DFT results

TaW3S5Te3 (Pm), neutral tantalum antisite on the tellurium site (TaTe) (site 2 of 3), supercell size: 24 atoms, reference: pure elements; r²SCAN+rVV10; energy of formation: 2.89 eV
Sb3AsS6, neutral sulfur vacancy (VS) (site 5 of 6) in a sheet, supercell size: 40 atoms, reference: pure elements; MS-B86bl (remark: doubtful: it includes the strain energy of another functional's geometry); energy of formation: 1.03 eV
Au5Ag7 (Pmm2), neutral silver vacancy (VAg) (site 4 of 5), supercell of 36 atoms, under silver-rich conditions; HSE (remark: doubtful: it includes the strain energy of another functional's geometry); energy of formation: 0.84 eV
SrSc2O4 (Cmcm), neutral oxygen vacancy (VO) (next to 4 Sc), supercell size: 42 atoms, reference: pure elements; r²SCAN; energy of formation: 7.02 eV
YAg7Al5 (C2), neutral silver antisite on the aluminum site (AgAl) (site 3 of 3), supercell size: 26 atoms, reference: pure elements; MACE-MPA-0 (machine-learned potential); energy of formation: 0.25 eV
NaIrS2 (P-3m1), neutral lithium interstitial defect (Li_i), supercell size: 36 atoms, reference: pure elements; vdW-DF (remark: doubtful: it includes the strain energy of another functional's geometry); energy of formation: 0.98 eV
Zr2Cu2Ga3 (P21/m), neutral zirconium self-interstitial (Zr_i), supercell size: 28 atoms, reference: pure elements; r²SCAN; energy of formation: 3.11 eV
Y5BSe4 (I4/m), neutral yttrium vacancy (VY) (next to 2 B and 4 Se), supercell size: 40 atoms, reference: pure elements; r²SCAN+SOC (remark: doubtful: it includes the strain energy of another functional's geometry); energy of formation: 3.03 eV
Cu4Te2S (P21/m), neutral nitrogen interstitial defect (N_i), supercell size: 28 atoms, reference: pure elements; GGA-PBEsol; energy of formation: 1.93 eV
La2Ni4InGa3 (P-4m2), neutral lanthanum antisite on the gallium site (LaGa) (4-fold site), supercell size: 30 atoms, reference: pure elements; r²SCAN+rVV10+SOC (remark: doubtful: it includes the strain energy of another functional's geometry); energy of formation: 1.01 eV
Fr4AuCl3 (Cmmm), neutral gold self-interstitial (Au_i), supercell size: 32 atoms, reference: pure elements; GGA-PBEsol; energy of formation: 1.52 eV
CoAu2CuSn4 (P3m1), neutral tin vacancy (VSn) (next to 3 Au and 3 Cu), supercell size: 32 atoms, reference: pure elements; HSE (remark: doubtful: it includes the strain energy of another functional's geometry); energy of formation: 1.37 eV
Ti3VN4 (Cmmm), neutral vanadium antisite on the titanium site (site 1 of 2), supercell size: 32 atoms, reference: pure elements; r²SCAN; energy of formation: 1.61 eV
Nb6Mo5Pt (C2/m), neutral molybdenum antisite on the niobium site (MoNb) (next to 7 Mo, 6 Nb and 1 Pt), supercell size: 24 atoms, reference: pure elements; HSE (remark: doubtful: it includes the strain energy of another functional's geometry); energy of formation: 0.56 eV
Ba2SrB2O6 (C2/m), neutral Cu interstitial, 33-atom cell, from the pure elements; MS1 (remark: doubtful: it includes the strain energy of another functional's geometry); energy of formation: 4.87 eV
Mg4Au2Ag3 (P-3m1), neutral magnesium antisite on the silver site (MgAg) (8-fold site), supercell size: 36 atoms, reference: pure elements; r²SCAN+D3(BJ)-ATM+SOC (remark: doubtful: it includes the strain energy of another functional's geometry); energy of formation: 0.07 eV
MgPd5Ga (P4/mmm), neutral Pd vacancy (11-fold site), 28-atom cell, from the pure elements; rev-vdW-DF2 (remark: doubtful: it includes the strain energy of another functional's geometry); energy of formation: 0.94 eV
Hf3TaSe8, neutral selenium vacancy (VSe) (site 4 of 4) in a sheet, supercell size: 36 atoms, reference: pure elements; HSE (remark: doubtful: it includes the strain energy of another functional's geometry); energy of formation: 2.71 eV
Sn2BiSb3Te8 (Cm), neutral tellurium vacancy (VTe) (site 5 of 8), supercell size: 42 atoms, reference: pure elements; SCAN+rVV10; energy of formation: 1.55 eV
Hg4SSe3 (Pmm2), neutral selenium antisite on the sulfur site (SeS), supercell size: 32 atoms, reference: pure elements; MS0 (remark: doubtful: it includes the strain energy of another functional's geometry); energy of formation: -0.19 eV
ScHfN2 (P63/mmc), neutral nitrogen vacancy (VN), supercell size: 32 atoms, reference: pure elements; GGA-PBEsol; energy of formation: 3.82 eV
Bi2AsSe (R-3m), neutral bismuth vacancy (VBi), supercell size: 28 atoms, reference: pure elements; vdW-DF3-opt2 (remark: doubtful: it includes the strain energy of another functional's geometry); energy of formation: -0.03 eV
TiNb2Ge6 (C222), neutral germanium vacancy (VGe) (next to 5 Ge, 2 Nb and 3 Ti), supercell size: 36 atoms, reference: pure elements; GGA-PBEsol; energy of formation: 2.20 eV
CaAgZn4 (F-43m), neutral calcium antisite on the silver site (CaAg), supercell size: 24 atoms, reference: pure elements; r²SCAN-L (remark: doubtful: it includes the strain energy of another functional's geometry); energy of formation: -0.43 eV